Calculated properties

K-Be-Bi compound K4BeBi2 in R-3m, no. 166 by r2SCAN shifted to the HSE06 gap with spin–orbit coupling -> static refractive index n(0) 2.45, high-frequency dielectric constant ε∞ 6.02, refractive index n (λ = 589 nm) 2.91, long-wavelength birefringence 0.519, refractive-index anisotropy at 589 nm 0.731, absorption threshold for vertical transitions at α = 1 μm⁻¹ 1.49 eV
C14H18N4O12Zn in P-1, no. 2 by r2SCAN+rVV10 shifted to the HSE06 gap -> static refractive index n(0) 1.69, high-frequency dielectric constant ε∞ 2.86, refractive index n (λ = 589 nm) 1.72, long-wavelength birefringence 0.324, refractive-index anisotropy at 589 nm 0.352, νd 32
SrBiCuSe3 in P21/m by r2SCAN+rVV10 shifted to the HSE06 gap -> static refractive index n(0) 2.95, high-frequency dielectric constant ε∞ 8.68, refractive index n (λ = 589 nm) 3.35, long-wavelength birefringence 0.103, refractive-index anisotropy at 589 nm 0.237, absorption threshold for vertical transitions at α = 1 μm⁻¹ 2.22 eV
LaWO4Cl in Pnma, no. 62 by r2SCAN shifted to the HSE06 gap -> static refractive index n(0) 2.03, high-frequency dielectric constant ε∞ 4.14, refractive index n (λ = 589 nm) 2.08, long-wavelength birefringence 0.041, refractive-index anisotropy at 589 nm 0.044, νd 33
Na6CaI8 in Fm-3m by r2SCAN shifted to the HSE06 gap with spin–orbit coupling -> static refractive index n(0) 1.86, high-frequency dielectric constant ε∞ 3.47, refractive index n (λ = 589 nm) 1.92, νd 24, absorption threshold for vertical transitions at α = 1 μm⁻¹ 4.58 eV, computed absorption edge offset above Eg 0.03 eV
C14H20Cl4N2O4U in P-1, no. 2 by r2SCAN+rVV10 shifted to the HSE06 gap -> static refractive index n(0) 1.69, high-frequency dielectric constant ε∞ 2.87, refractive index n (λ = 589 nm) 1.72, long-wavelength birefringence 0.149, refractive-index anisotropy at 589 nm 0.165, νd 36
Mn2Ga4O9 (manganese gallium oxide) in C2/c, no. 15 by r2SCAN+U shifted to the HSE06 gap -> static refractive index n(0) 2.06, high-frequency dielectric constant ε∞ 4.25, refractive index n (λ = 589 nm) 2.13, long-wavelength birefringence 0.153, refractive-index anisotropy at 589 nm 0.181, νd 19
Mg3AlSb3 (magnesium aluminum antimonide) in Pnma, no. 62 by r2SCAN shifted to the HSE06 gap with spin–orbit coupling -> static refractive index n(0) 4.04, high-frequency dielectric constant ε∞ 16.3, refractive index n (λ = 589 nm) 4.97, long-wavelength birefringence 0.240, refractive-index anisotropy at 589 nm 0.323, absorption threshold for vertical transitions at α = 1 μm⁻¹ 1.17 eV
CsLuP2S6 in P-1 by r2SCAN+rVV10 shifted to the HSE06 gap -> static refractive index n(0) 2.18, high-frequency dielectric constant ε∞ 4.74, refractive index n (λ = 589 nm) 2.27, long-wavelength birefringence 0.204, refractive-index anisotropy at 589 nm 0.236, νd 19
PbInGaF6 (lead indium gallium fluoride) in P312, no. 149 by r2SCAN shifted to the HSE06 gap -> static refractive index n(0) 1.69, high-frequency dielectric constant ε∞ 2.87, refractive index n (λ = 589 nm) 1.74, long-wavelength birefringence 0.030, refractive-index anisotropy at 589 nm 0.029, νd 21
CsH2F in Pmmn, no. 59 by r2SCAN+rVV10 shifted to the HSE06 gap -> static refractive index n(0) 1.47, high-frequency dielectric constant ε∞ 2.16, refractive index n (λ = 589 nm) 1.48, long-wavelength birefringence 0.029, refractive-index anisotropy at 589 nm 0.030, νd 72
KHfPS5 in C2/m, no. 12 by r2SCAN+rVV10 shifted to the HSE06 gap -> static refractive index n(0) 2.21, high-frequency dielectric constant ε∞ 4.90, refractive index n (λ = 589 nm) 2.33, long-wavelength birefringence 0.141, refractive-index anisotropy at 589 nm 0.190, νd 13